Relaxed structures from a DFT study of these cases:
- H2O adsorbed on a full inhibitor layer of CF3COOH (bound by CF3COOH → C2OF3* + O* + ½ H2; 3.4 per nm²) on bare W(110)
- the reaction C2F3O* + H2O → C2HF3O + OH* at a full inhibitor layer of CF3COOH (bound by CF3COOH → C2OF3* + O* + ½ H2; 3.4 per nm²) on bare W(110)

They can include metastable forms and reference structures, such as a clean host or a free molecule. Learned potentials proposed many of the starting structures, and made any amorphous part.

A slab (C10F15H2O11W84), relaxed in r2SCAN+rVV10 with the first 42 atoms held:
122
Lattice="12.9382 0 0 -5.9863 11.47 0 0 0 25" pbc="T T F"
W 3.862 0.273 6
W 11.586 0.819 6
W 6.373 1.365 6
W 1.159 1.912 6
W 8.883 2.458 6
W 3.669 3.004 6
W -1.545 3.55 6
W 6.179 4.096 6
W 0.965 4.643 6
W 8.69 5.189 6
W 3.476 5.735 6
W -1.738 6.281 6
W 5.986 6.827 6
W 0.772 7.374 6
W 8.497 7.92 6
W 3.283 8.466 6
W -1.931 9.012 6
W 5.793 9.558 6
W 0.579 10.104 6
W -4.635 10.651 6
W 3.09 11.197 6
W 0 0 8.235
W 7.724 0.546 8.235
W 2.51 1.092 8.235
W 10.235 1.639 8.235
W 5.021 2.185 8.235
W -0.193 2.731 8.235
W 7.531 3.277 8.235
W 2.317 3.823 8.235
W 10.042 4.37 8.235
W 4.828 4.916 8.235
W -0.386 5.462 8.235
W 7.338 6.008 8.235
W 2.124 6.554 8.235
W -3.09 7.101 8.235
W 4.635 7.647 8.235
W -0.579 8.193 8.235
W 7.145 8.739 8.235
W 1.931 9.285 8.235
W -3.283 9.832 8.235
W 4.441 10.378 8.235
W -0.772 10.924 8.235
W 11.585 0.812 10.449
W -1.769 6.278 10.417
W -1.92 9.007 10.441
W 3.871 0.291 10.466
W 6.377 1.389 10.506
W 1.169 1.905 10.505
W 8.902 2.457 10.476
W 3.685 3.017 10.453
W -1.53 3.546 10.467
W 6.157 4.12 10.496
W 0.971 4.63 10.465
W 8.678 5.193 10.506
W 3.46 5.736 10.475
W 5.981 6.845 10.477
W 0.771 7.368 10.465
W 8.516 7.92 10.457
W 3.294 8.479 10.494
W 5.803 9.578 10.528
W 0.589 10.131 10.491
W -4.635 10.629 10.5
W 3.072 11.213 10.493
W 2.572 1.031 12.605
W -0.407 5.505 12.605
W 2.118 6.44 12.641
W -0.604 8.129 12.581
W -3.252 9.863 12.626
W 10.297 1.767 12.694
W 5.035 2.179 12.726
W -0.181 2.682 12.668
W 7.555 3.273 12.685
W 2.393 3.791 12.703
W 10.083 4.379 12.708
W 4.831 4.879 12.685
W 7.322 6.137 12.735
W -3.075 7.116 12.67
W 4.574 7.709 12.69
W 7.146 8.647 12.741
W 1.896 9.235 12.706
W 4.374 10.489 12.715
W -0.75 10.891 12.676
W 12.858 0.129 12.767
W 7.806 0.607 12.787
O 8.991 5.701 13.829
O 2.887 7.837 13.847
O 0.179 9.459 13.842
O 6.037 0.782 13.89
O 2.717 10.618 13.915
C -4.475 11.098 14.132
C 9.056 2.983 14.237
O 1.011 3.605 14.195
C 6.096 3.678 14.219
C 0.944 5.061 14.171
O 6.184 5.11 14.224
C 5.626 9.143 14.182
O -4.53 9.643 14.212
O 9.035 1.562 14.296
O 5.716 10.58 14.257
O -2.711 7.688 14.889
H -3.301 8.396 15.204
H -2.918 6.891 15.403
C 1.843 0.12 15.513
F 2.232 1.413 15.457
F 4.605 2.474 15.638
C 5.764 3.181 15.629
C 9.42 3.539 15.619
F 10.561 4.302 15.563
C 1.171 5.528 15.589
F 5.089 7.311 15.55
C 5.358 8.638 15.578
F 0.979 6.853 15.698
F 2.414 5.254 16.034
F 6.708 2.357 16.101
F 8.474 4.35 16.114
F -3.133 10.887 16.069
F 4.334 9.256 16.168
F 0.806 0.045 16.352
F 0.314 4.926 16.431
F 6.437 8.801 16.369
F 9.649 2.577 16.502
F 5.615 4.186 16.489

A slab (C10F15H2O11W84), relaxed in r2SCAN+rVV10 with the first 42 atoms held:
122
Lattice="12.9382 0 0 -5.9863 11.47 0 0 0 25" pbc="T T F"
W 3.862 0.273 6
W 11.586 0.819 6
W 6.373 1.365 6
W 1.159 1.912 6
W 8.883 2.458 6
W 3.669 3.004 6
W -1.545 3.55 6
W 6.179 4.096 6
W 0.965 4.643 6
W 8.69 5.189 6
W 3.476 5.735 6
W -1.738 6.281 6
W 5.986 6.827 6
W 0.772 7.374 6
W 8.497 7.92 6
W 3.283 8.466 6
W -1.931 9.012 6
W 5.793 9.558 6
W 0.579 10.104 6
W -4.635 10.651 6
W 3.09 11.197 6
W 0 0 8.235
W 7.724 0.546 8.235
W 2.51 1.092 8.235
W 10.235 1.639 8.235
W 5.021 2.185 8.235
W -0.193 2.731 8.235
W 7.531 3.277 8.235
W 2.317 3.823 8.235
W 10.042 4.37 8.235
W 4.828 4.916 8.235
W -0.386 5.462 8.235
W 7.338 6.008 8.235
W 2.124 6.554 8.235
W -3.09 7.101 8.235
W 4.635 7.647 8.235
W -0.579 8.193 8.235
W 7.145 8.739 8.235
W 1.931 9.285 8.235
W -3.283 9.832 8.235
W 4.441 10.378 8.235
W -0.772 10.924 8.235
W -1.77 6.279 10.416
W -1.921 9.009 10.44
W 3.87 0.288 10.469
W 11.585 0.812 10.45
W 6.377 1.388 10.507
W 1.167 1.906 10.503
W 8.9 2.458 10.478
W 3.685 3.016 10.454
W -1.532 3.546 10.467
W 6.156 4.12 10.497
W 0.971 4.63 10.463
W 8.677 5.195 10.508
W 3.461 5.734 10.474
W 5.981 6.844 10.477
W 0.775 7.368 10.457
W 8.518 7.921 10.46
W 3.295 8.479 10.495
W 5.804 9.578 10.529
W 0.591 10.133 10.489
W -4.634 10.628 10.504
W 3.072 11.213 10.493
W 2.572 1.028 12.604
W -0.411 5.507 12.602
W 2.114 6.439 12.638
W -0.593 8.129 12.557
W -3.247 9.849 12.647
W 10.294 1.769 12.696
W 5.032 2.178 12.728
W -0.186 2.69 12.665
W 7.551 3.271 12.687
W 2.391 3.786 12.703
W 10.079 4.379 12.707
W 4.829 4.88 12.685
W 7.325 6.138 12.732
W -3.062 7.116 12.683
W 4.57 7.704 12.691
W 7.14 8.65 12.739
W 1.897 9.234 12.707
W 4.372 10.488 12.715
W -0.745 10.891 12.674
W 12.847 0.137 12.764
W 7.808 0.606 12.788
O 8.991 5.706 13.832
O 2.881 7.835 13.849
O 6.038 0.78 13.893
O 0.17 9.449 13.85
O 2.713 10.619 13.918
C -4.472 11.144 14.128
C 9.052 2.988 14.238
O 1.006 3.622 14.193
C 6.078 3.656 14.218
C 0.942 5.08 14.169
O 6.196 5.087 14.214
C 5.62 9.147 14.181
O -4.571 9.695 14.172
O 9.031 1.567 14.299
O 5.713 10.582 14.261
O -2.79 7.618 14.943
H -2.022 8.062 15.324
H -2.931 6.792 15.431
C 1.843 0.128 15.525
F 2.167 1.438 15.513
F 5.085 7.304 15.533
F 4.594 2.456 15.644
C 5.747 3.171 15.631
C 9.407 3.543 15.623
F 10.549 4.308 15.577
C 1.144 5.551 15.589
C 5.344 8.634 15.574
F 0.904 6.874 15.694
F 2.387 5.323 16.049
F -3.093 10.926 16.04
F 6.696 2.358 16.115
F 8.458 4.356 16.111
F 4.304 9.239 16.153
F 0.297 4.927 16.426
F 6.408 8.802 16.376
F -5.165 11.439 16.37
F 9.631 2.583 16.508
F 5.589 4.184 16.481

A slab (C8F12HO10W84), relaxed in r2SCAN+rVV10 with the first 42 atoms held:
115
Lattice="12.9382 0 0 -5.9863 11.47 0 0 0 25" pbc="T T F"
W 3.862 0.273 6
W 11.586 0.819 6
W 6.373 1.365 6
W 1.159 1.912 6
W 8.883 2.458 6
W 3.669 3.004 6
W -1.545 3.55 6
W 6.179 4.096 6
W 0.965 4.643 6
W 8.69 5.189 6
W 3.476 5.735 6
W -1.738 6.281 6
W 5.986 6.827 6
W 0.772 7.374 6
W 8.497 7.92 6
W 3.283 8.466 6
W -1.931 9.012 6
W 5.793 9.558 6
W 0.579 10.104 6
W -4.635 10.651 6
W 3.09 11.197 6
W 0 0 8.235
W 7.724 0.546 8.235
W 2.51 1.092 8.235
W 10.235 1.639 8.235
W 5.021 2.185 8.235
W -0.193 2.731 8.235
W 7.531 3.277 8.235
W 2.317 3.823 8.235
W 10.042 4.37 8.235
W 4.828 4.916 8.235
W -0.386 5.462 8.235
W 7.338 6.008 8.235
W 2.124 6.554 8.235
W -3.09 7.101 8.235
W 4.635 7.647 8.235
W -0.579 8.193 8.235
W 7.145 8.739 8.235
W 1.931 9.285 8.235
W -3.283 9.832 8.235
W 4.441 10.378 8.235
W -0.772 10.924 8.235
W -1.762 6.275 10.42
W 8.51 7.932 10.447
W -1.907 9.018 10.433
W 3.867 0.284 10.478
W 11.572 0.822 10.466
W 6.37 1.361 10.49
W 1.162 1.908 10.515
W 8.882 2.459 10.493
W 3.679 3.008 10.464
W -1.542 3.547 10.479
W 6.145 4.118 10.454
W 0.952 4.628 10.466
W 8.67 5.183 10.473
W 3.471 5.731 10.489
W 5.989 6.85 10.456
W 0.777 7.363 10.474
W 3.3 8.477 10.5
W 5.803 9.579 10.536
W 0.593 10.122 10.493
W -4.628 10.638 10.513
W 3.073 11.21 10.495
W 2.539 0.971 12.629
W 7.494 3.32 12.598
W 4.898 4.938 12.608
W -0.41 5.494 12.629
W 2.118 6.449 12.634
W -3.057 7.119 12.553
W -0.622 8.124 12.601
W 10.277 1.766 12.724
W 5.073 2.124 12.713
W -0.187 2.702 12.687
W 2.372 3.784 12.72
W 10.064 4.385 12.723
W 7.334 6.063 12.687
W 4.606 7.663 12.718
W 7.152 8.679 12.718
W 1.9 9.24 12.714
W -3.23 9.8 12.665
W 4.365 10.466 12.723
W -0.74 10.896 12.688
W 12.838 0.135 12.773
W 7.791 0.579 12.806
O 9.013 5.812 13.807
O 6.06 0.788 13.946
O 2.897 7.828 13.85
O 0.178 9.449 13.856
O 2.726 10.612 13.939
O 4.101 3.606 14.099
C -4.487 11.083 14.123
C 8.845 2.993 14.217
O 0.997 3.554 14.246
C 0.938 5.005 14.193
C 5.63 9.117 14.187
O -4.551 9.649 14.214
O 8.995 1.571 14.293
O 5.706 10.562 14.257
F 2.583 1.395 15.149
H 4.053 3.744 15.057
C 1.922 0.192 15.441
C 9.086 3.573 15.615
C 1.197 5.483 15.599
F 5.191 7.299 15.62
C 5.391 8.64 15.6
F 10.259 4.258 15.698
F 1.07 6.807 15.715
F 8.111 4.427 15.964
F 2.46 5.159 16.019
F -3.196 10.908 16.107
F 4.327 9.218 16.163
F 0.927 0.508 16.26
F 6.45 8.893 16.386
F 9.133 2.617 16.542
F 0.357 4.909 16.469

A slab (C8F12HO10W84), relaxed in r2SCAN+rVV10 with the first 42 atoms held:
115
Lattice="12.9382 0 0 -5.9863 11.47 0 0 0 25" pbc="T T F"
W 3.862 0.273 6
W 11.586 0.819 6
W 6.373 1.366 6
W 1.159 1.912 6
W 8.883 2.458 6
W 3.669 3.004 6
W -1.545 3.55 6
W 6.18 4.096 6
W 0.966 4.643 6
W 8.69 5.189 6
W 3.476 5.735 6
W -1.738 6.281 6
W 5.986 6.827 6
W 0.772 7.374 6
W 8.497 7.92 6
W 3.283 8.466 6
W -1.931 9.012 6
W 5.793 9.558 6
W 0.579 10.104 6
W -4.635 10.651 6
W 3.09 11.197 6
W 0 0 8.235
W 7.724 0.546 8.235
W 2.51 1.092 8.235
W 10.235 1.639 8.235
W 5.021 2.185 8.235
W -0.193 2.731 8.235
W 7.531 3.277 8.235
W 2.317 3.823 8.235
W 10.042 4.37 8.235
W 4.828 4.916 8.235
W -0.386 5.462 8.235
W 7.338 6.008 8.235
W 2.124 6.554 8.235
W -3.09 7.1 8.235
W 4.635 7.647 8.235
W -0.579 8.193 8.235
W 7.145 8.739 8.235
W 1.931 9.285 8.235
W -3.283 9.832 8.235
W 4.442 10.378 8.235
W -0.772 10.924 8.235
W 3.678 3.011 10.449
W -1.757 6.276 10.419
W 8.511 7.933 10.445
W -1.908 9.019 10.434
W 3.867 0.281 10.468
W 11.577 0.817 10.459
W 6.369 1.383 10.512
W 1.165 1.905 10.502
W 8.888 2.464 10.494
W -1.542 3.549 10.48
W 6.149 4.12 10.469
W 0.967 4.63 10.475
W 8.671 5.185 10.484
W 3.472 5.741 10.483
W 5.986 6.852 10.46
W 0.779 7.368 10.469
W 3.3 8.48 10.499
W 5.803 9.582 10.532
W 0.595 10.129 10.494
W -4.632 10.633 10.507
W 3.072 11.216 10.497
W 2.572 1.019 12.616
W 4.904 4.922 12.625
W -0.423 5.509 12.63
W 2.122 6.434 12.649
W -3.044 7.134 12.557
W -0.615 8.125 12.596
W 10.277 1.774 12.717
W 5.015 2.105 12.719
W -0.205 2.699 12.666
W 7.492 3.345 12.655
W 2.391 3.78 12.699
W 10.036 4.39 12.727
W 7.37 6.133 12.69
W 4.627 7.656 12.715
W 7.157 8.692 12.725
W 1.913 9.229 12.713
W -3.229 9.829 12.67
W 4.378 10.476 12.719
W -0.731 10.88 12.685
W 12.848 0.143 12.768
W 7.807 0.587 12.79
O 9.017 5.833 13.829
O 2.916 7.82 13.847
O 6.063 0.78 13.919
O 0.19 9.447 13.855
O 2.726 10.615 13.929
O 5.823 3.495 14.079
C -4.462 11.143 14.136
C 8.932 3.023 14.231
O 1.012 3.616 14.181
C 0.971 5.078 14.166
C 5.639 9.134 14.187
O -4.561 9.695 14.196
O 9.002 1.59 14.289
O 5.716 10.575 14.26
H 5.92 3.459 15.041
F 2.348 1.435 15.434
C 1.871 0.16 15.519
C 1.162 5.522 15.597
F 5.184 7.299 15.592
C 5.392 8.641 15.594
C 9.059 3.565 15.654
F 1.021 6.849 15.718
F 10.14 4.348 15.832
F 7.972 4.324 15.964
F 2.381 5.192 16.077
F -3.159 10.889 16.095
F 4.329 9.216 16.161
F 0.823 0.183 16.345
F 0.258 4.939 16.4
F 6.449 8.873 16.386
F 9.121 2.592 16.561
